r²SCAN molecular dynamics gives a recoiling N atom in GaN (space group P63mc) (wurtzite structure, bonded to 4 Ga, 192-atom cell at 0 K, kicked along [-0.37 1 -0.63 0.32], 20° from pointing at a bonded neighbour, on a line that passes 0.7 Å from the Ga atom 1.8 Å ahead, one trajectory after a recoil of 29.7 eV) a time of the highest potential energy of 116.6 fs, a distance of the struck atom from its site (at the highest potential energy) of 2.96 Å, a closest Ga-Ga approach in the cell of 2.19 Å, a closest Ga-N approach in the cell of 1.19 Å and a closest N-N approach in the cell of 1.11 Å.

r²SCAN+rVV10 predicts that the reaction La(Me2amd)3* → La vacancy + La(Me2amd)3(g) (Me2amd = N,N'-dimethylacetamidinate) at a top La atom (originally bonded to 8 Cl) on LaCl3(10-10) (1.96 nm² cell) (remark: not checked against measurements; a state may be metastable) has a desorption energy of the etch product of 4.18 eV.

rev-vdW-DF2 predicts that the band of the symmetric W-C stretch of C bonded to O and W (mixed with the skeletal bend at C bonded to O and W; one mode per cell) at the reacting site after the step W(CO)6 → W(CO)5* + CO* on bare Mo(110) surface (1.1 nm² cell) (remark: not checked against measurements; the product may have lower forms) has an infrared intensity (per cell, field normal to the surface) of 4.1 km/mol.

transition-state theory on rev-vdW-DF2//r²SCAN+rVV10 gives the etch step (*Ge)2(*GeH)Ge(OH) + HBr(g) → (*Ge)2(*GeH)GeBr + H2O(g) (HBr replacing OH) on Ge(100)-(2×1), with one OH and one H on each dimer, and every OH on the same side of the row (at the Ge that starts bonded to O at 1.80, Ge at 2.44, Ge at 2.45 and Ge at 2.52 Å, whose 1.80 Å bond breaks, 1.28 nm² cell) (remark: r2SCAN+rVV10 missed its lab check on barriers; a higher saddle may lie on the way; a proton is already shared or passed in the adsorbed state; the saddle covers only a later part of the step) a log10 of the rate constant of crossing the barrier in s⁻¹ (from the adsorbed state, 25 °C) of 9.9, a log10 of the rate constant of crossing the barrier in s⁻¹ (from the adsorbed state, 250 °C) of 11.2 and a log10 of the rate constant of crossing the barrier in s⁻¹ (from the adsorbed state, 600 °C) of 11.9.